Relaxed structures from a DFT study of the reaction O-H* + O-GaEt2* → (O)2GaEt* + C2H6 (later ligand exchange; following O-H* + GaEt3 → O-GaEt2* + C2H6; the grafted Ga is bonded to one O and one OH of the surface) on hydroxylated bixbyite In2O3(111), with 3.4 bridging OH per nm²

They can include metastable forms and reference structures, such as a clean host or a free molecule. Learned potentials proposed many of the starting structures, and made any amorphous part.

A slab (C2GaH15In48O78), relaxed in r2SCAN+rVV10 with the first 49 atoms held:
144
Lattice="14.3236 0 0 -7.1618 12.4046 0 0 0 27.5" pbc="T T F"
H 4.276 0.312 6.001
H 11.913 3.546 6
H 5.291 8.563 6
H 0.086 6.326 6.257
H -1.729 9.163 6.256
H 1.632 9.319 6.257
O 4.125 0.157 6.938
O 12.12 3.493 6.937
O 5.232 8.755 6.94
O -0.043 6.332 7.211
O 1.694 9.202 7.21
O -1.659 9.272 7.21
O 3.449 5.996 7.622
O -3.696 6.416 7.621
O 0.241 12.394 7.621
O 8.838 3.029 7.812
O 5.363 3.233 7.812
O 7.277 6.14 7.812
O 10.528 0.13 7.859
O 2.008 3.218 7.858
O 8.942 9.052 7.859
In -1.904 5.331 8.169
In 3.492 8.091 8.17
In -1.595 11.385 8.169
In 3.666 1.933 8.328
In 7.031 1.986 8.265
In 10.812 2.209 8.328
In 9.084 5.096 8.264
In 5.364 5.319 8.264
In 7 8.26 8.328
In -0.003 8.269 8.389
In 1.7 5.216 8.525
In -3.497 8.32 8.525
In 1.79 11.269 8.525
In 0.347 2.245 8.673
In -5.394 10.978 8.673
In 5.04 11.583 8.672
O 1.87 0.644 8.817
O 12.826 1.298 8.816
O 6.782 10.46 8.818
O -0.257 4.351 9.133
O 3.517 10.007 9.134
O -3.268 10.448 9.133
O 5.279 0.783 9.196
O 11.002 4.181 9.196
O 5.198 7.437 9.195
O -1.653 7.294 9.305
O 1.667 7.327 9.305
O -0.021 10.185 9.306
O 7.331 2.252 10.332
O 5.459 4.942 10.332
O 8.726 5.225 10.339
O 10.56 1.847 10.532
O 3.48 2.344 10.536
O 7.449 8.199 10.514
O 1.938 4.876 10.69
O -3.911 8.287 10.715
O 1.939 11.659 10.674
O -5.535 11.143 10.835
O 5.248 11.648 10.836
O 0.298 2.006 10.862
In 6.884 10.179 11.116
In 2.06 0.864 11.188
In 5.449 1.307 11.194
In 12.536 1.332 11.197
In 10.513 4.056 11.215
In 5.557 7.056 11.199
In 0.002 4.124 11.317
In -3.57 10.345 11.309
In 3.541 10.343 11.282
In 7.177 4.144 11.378
In 1.775 6.92 11.449
In 8.78 1.204 11.489
In 3.818 4.217 11.469
In 8.89 7 11.496
In -2.061 7.396 11.466
In 0.258 10.502 11.456
O -0.307 6.234 11.772
O 1.858 9.017 11.752
O -1.613 9.542 11.785
O 5.151 9.028 11.875
O -3.224 12.398 11.914
O -1.931 3.379 11.969
O 3.755 6.41 12.122
O 6.895 0.068 12.151
O 10.803 5.955 12.166
O 5.614 3.057 12.381
O 8.902 3.333 12.39
O 6.985 6.049 12.408
O 7.204 10.407 13.187
O 12.691 0.907 13.339
O 1.699 0.883 13.384
O 3.535 10.672 13.422
O 9.194 0.843 13.488
O 0.294 3.923 13.488
O 3.348 4.068 13.482
O 8.925 7.514 13.532
O -3.843 10.288 13.533
O 1.481 6.97 13.799
O -1.859 7.622 13.794
O 0.37 10.203 13.801
In 2.096 9.078 13.933
In -0.347 6.009 13.951
In 5.299 9.466 13.979
In -1.744 9.689 13.972
In 3.63 0.014 14.052
In -1.65 3.011 14.141
In 7.389 0.011 14.342
In 3.489 6.054 14.321
In 7.168 12.286 14.268
In 10.657 6.339 14.355
In 10.905 0.115 14.517
In 1.912 2.908 14.488
In 9.018 2.94 14.464
In 5.285 3.203 14.457
In 7.292 6.327 14.489
In 8.809 9.369 14.459
O 3.796 8.138 14.712
O -1.996 5.034 14.767
O -1.721 11.625 14.788
O 7.091 2.139 14.888
O 8.964 5.057 14.898
O 5.492 5.288 14.911
O 3.738 1.863 15.039
O 10.934 2.236 15.07
O 6.852 8.509 15.255
O 0.06 1.926 15.403
O 5.496 11.213 15.371
O 2.193 4.777 15.7
O -4.056 8.101 15.663
O -6.084 11.008 15.706
O 1.964 11.866 15.698
H -0.048 1.894 16.361
Ga 6.724 10.152 16.427
H 2.345 4.765 16.649
H -4.002 8.069 16.622
H 1.919 11.96 16.653
C 6.357 9.908 18.321
H 5.47 9.277 18.401
H 5.329 11.813 18.577
H 7.184 9.351 18.768
C 6.15 11.249 19.026
H 7.045 11.872 18.968
H 5.914 11.115 20.085

A slab (C2GaH15In48O78), relaxed in r2SCAN+rVV10 with the first 49 atoms held:
144
Lattice="14.3236 0 0 -7.1618 12.4046 0 0 0 27.5" pbc="T T F"
H 4.276 0.312 6.001
H 11.913 3.546 6
H 5.291 8.563 6
H 0.087 6.326 6.257
H -1.729 9.163 6.256
H 1.632 9.319 6.257
O 4.125 0.157 6.938
O 12.12 3.493 6.937
O 5.232 8.755 6.94
O -0.043 6.332 7.211
O 1.694 9.202 7.211
O -1.659 9.272 7.21
O 3.449 5.996 7.622
O -3.696 6.417 7.621
O 0.241 12.394 7.621
O 8.838 3.029 7.812
O 5.363 3.233 7.812
O 7.277 6.14 7.812
O 10.528 0.131 7.859
O 2.008 3.218 7.858
O 8.942 9.053 7.859
In -1.904 5.331 8.169
In 3.492 8.091 8.17
In -1.595 11.385 8.169
In 3.666 1.933 8.328
In 7.031 1.987 8.265
In 10.812 2.209 8.328
In 9.084 5.096 8.265
In 5.364 5.319 8.264
In 7 8.26 8.328
In -0.003 8.269 8.389
In 1.7 5.216 8.525
In -3.497 8.32 8.525
In 1.79 11.269 8.525
In 0.347 2.245 8.673
In -5.394 10.978 8.673
In 5.04 11.583 8.672
O 1.87 0.644 8.817
O 12.826 1.298 8.816
O 6.782 10.46 8.818
O -0.257 4.351 9.133
O 3.517 10.007 9.134
O -3.268 10.448 9.133
O 5.279 0.783 9.196
O 11.002 4.181 9.196
O 5.198 7.437 9.195
O -1.653 7.294 9.305
O 1.667 7.327 9.305
O -0.021 10.185 9.306
O 7.33 2.253 10.332
O 5.459 4.942 10.332
O 8.725 5.224 10.339
O 10.56 1.847 10.532
O 3.48 2.343 10.536
O 7.449 8.2 10.514
O 1.937 4.876 10.69
O -3.911 8.287 10.715
O 1.939 11.659 10.675
O -5.535 11.143 10.835
O 5.248 11.648 10.836
O 0.298 2.005 10.863
In 6.885 10.18 11.117
In 2.059 0.863 11.189
In 5.449 1.308 11.193
In 12.536 1.331 11.198
In 10.513 4.055 11.215
In 5.557 7.056 11.198
In 0.002 4.124 11.317
In -3.571 10.344 11.31
In 3.54 10.343 11.282
In 7.177 4.145 11.38
In 8.78 1.204 11.489
In 3.817 4.217 11.469
In 1.774 6.92 11.45
In 8.89 6.999 11.494
In -2.061 7.396 11.466
In 0.257 10.501 11.456
O -0.308 6.235 11.772
O 1.858 9.017 11.753
O -1.614 9.542 11.786
O 5.152 9.029 11.873
O -3.224 12.397 11.914
O -1.93 3.378 11.969
O 3.755 6.411 12.123
O 6.894 0.068 12.151
O 10.806 5.953 12.163
O 5.614 3.057 12.382
O 8.902 3.332 12.39
O 6.985 6.049 12.408
O 7.206 10.41 13.189
O 12.69 0.907 13.34
O 1.699 0.88 13.387
O 3.536 10.67 13.423
O 9.193 0.842 13.489
O 0.293 3.923 13.49
O 3.345 4.067 13.481
O 8.934 7.514 13.527
O -3.846 10.291 13.538
O 1.479 6.97 13.799
O -1.86 7.622 13.796
O 0.369 10.202 13.801
In 2.095 9.078 13.934
In -0.348 6.009 13.951
In 5.299 9.463 13.977
In -1.746 9.689 13.974
In 3.633 0.016 14.051
In -1.652 3.011 14.141
In 7.39 0.01 14.342
In 3.487 6.053 14.321
In 7.167 12.285 14.27
In 10.655 6.339 14.354
In 10.904 0.114 14.517
In 1.911 2.908 14.488
In 9.017 2.942 14.465
In 5.286 3.205 14.459
In 7.29 6.334 14.489
In 8.807 9.365 14.461
O 3.794 8.136 14.712
O -1.998 5.034 14.767
O -1.721 11.626 14.789
O 7.091 2.138 14.888
O 8.961 5.059 14.897
O 5.49 5.289 14.912
O 3.738 1.865 15.039
O 10.932 2.235 15.071
O 6.851 8.495 15.232
O 0.062 1.923 15.405
O 5.494 11.214 15.371
O 2.191 4.777 15.701
O -4.064 8.101 15.666
O -6.094 11 15.721
O 1.965 11.859 15.7
H -0.043 1.896 16.362
Ga 6.716 10.156 16.431
H 2.346 4.764 16.649
H -4.002 8.076 16.624
H 1.919 11.971 16.654
H 4.868 8.066 17.555
H 4.06 9.599 17.818
C 4.843 8.943 18.205
C 6.199 9.651 18.236
H 6.974 8.996 18.641
H 6.17 10.542 18.867
H 4.54 8.617 19.204

A slab (C2GaH15In48O78), relaxed in r2SCAN+rVV10 with the first 49 atoms held:
144
Lattice="14.3236 0 0 -7.1618 12.4046 0 0 0 27.5" pbc="T T F"
H 4.276 0.312 6.001
H 11.913 3.546 6
H 5.291 8.563 6
H 0.086 6.326 6.257
H -1.729 9.163 6.256
H 1.632 9.319 6.257
O 4.125 0.157 6.938
O 12.12 3.493 6.937
O 5.232 8.755 6.94
O -0.043 6.332 7.211
O 1.694 9.202 7.21
O -1.659 9.272 7.21
O 3.449 5.996 7.621
O -3.697 6.417 7.621
O 0.241 12.394 7.621
O 8.838 3.029 7.812
O 5.363 3.233 7.812
O 7.277 6.14 7.812
O 10.528 0.131 7.859
O 2.008 3.218 7.858
O 8.942 9.053 7.859
In -1.904 5.331 8.169
In 3.492 8.091 8.17
In -1.595 11.385 8.169
In 3.666 1.933 8.328
In 7.031 1.986 8.265
In 10.812 2.209 8.328
In 9.084 5.096 8.264
In 5.364 5.319 8.264
In 7 8.26 8.328
In -0.003 8.269 8.389
In 1.7 5.216 8.525
In -3.497 8.32 8.525
In 1.79 11.269 8.525
In 0.347 2.245 8.673
In -5.394 10.978 8.673
In 5.04 11.583 8.672
O 1.87 0.644 8.817
O 12.826 1.298 8.816
O 6.782 10.46 8.818
O -0.257 4.351 9.133
O 3.517 10.007 9.134
O -3.268 10.448 9.133
O 5.279 0.783 9.196
O 11.002 4.181 9.196
O 5.197 7.437 9.195
O -1.653 7.294 9.305
O 1.667 7.327 9.305
O -0.021 10.185 9.306
O 7.318 2.231 10.338
O 5.443 4.942 10.33
O 8.722 5.185 10.337
O 3.466 2.351 10.527
O 7.46 8.2 10.515
O 10.543 1.83 10.553
O 1.94 4.896 10.69
O -3.897 8.275 10.693
O 1.949 11.657 10.7
O 0.294 2.029 10.843
O -5.549 11.139 10.833
O 5.27 11.646 10.838
In 2.042 0.869 11.177
In 5.381 1.31 11.189
In 12.546 1.341 11.169
In 10.496 4.028 11.211
In 5.57 7.065 11.206
In 6.899 10.177 11.153
In 0.001 4.148 11.307
In -3.578 10.335 11.312
In 3.577 10.332 11.3
In 7.157 4.117 11.368
In 0.266 10.486 11.442
In 8.76 1.186 11.527
In 3.807 4.231 11.468
In 1.783 6.942 11.461
In 8.911 6.974 11.46
In -2.057 7.388 11.461
O -0.285 6.26 11.781
O 1.862 9.041 11.786
O -1.592 9.537 11.786
O -1.926 3.388 11.93
O 5.205 9.033 11.931
O -3.276 12.393 11.956
O 6.84 0.054 12.088
O 10.845 5.912 12.13
O 3.76 6.443 12.138
O 5.582 3.047 12.383
O 8.88 3.267 12.395
O 6.998 6.014 12.373
O 12.662 0.943 13.307
O 1.606 0.962 13.319
O 7.247 10.458 13.264
O 3.601 10.679 13.419
O 0.267 3.962 13.48
O 3.301 4.097 13.469
O 9.036 7.464 13.46
O -3.877 10.181 13.471
O 9.029 0.757 13.623
O 1.493 7.028 13.819
O -1.859 7.623 13.796
O 0.362 10.276 13.891
In -0.329 6.047 13.966
In 2.12 9.151 13.967
In -1.782 9.681 13.965
In -1.682 3.072 14.092
In 5.4 9.447 14.083
In -3.745 12.338 14.113
In 7.117 0.081 14.219
In 3.484 6.097 14.336
In 10.657 6.332 14.33
In 7.133 12.35 14.256
In 10.894 0.187 14.439
In 7.277 6.282 14.446
In 8.758 9.28 14.449
In 1.867 2.933 14.464
In 8.93 2.951 14.484
In 5.174 3.205 14.452
O -1.987 5.072 14.783
O 3.795 8.199 14.802
O -1.863 11.613 14.788
O 6.985 2.144 14.888
O 10.88 2.316 14.942
O 8.942 5.042 14.895
O 5.442 5.264 14.894
O 3.645 1.844 15.029
O 6.921 8.281 15.026
O 0.012 1.946 15.401
O 5.602 11.295 15.387
O -5.46 11.385 15.396
O 2.151 4.806 15.686
O -4.093 8.122 15.687
O 2.983 11.7 16.192
H -0.129 1.971 16.354
H -5.425 11.472 16.354
H 2.275 4.801 16.639
H -4.203 7.995 16.634
Ga 4.442 10.954 16.814
H 6.931 9.238 17.309
C 6.675 9.784 18.22
H 7.2 10.743 18.199
H 4.646 9.017 18.349
C 5.162 9.98 18.329
H 7.058 9.221 19.075
H 4.882 10.505 19.245
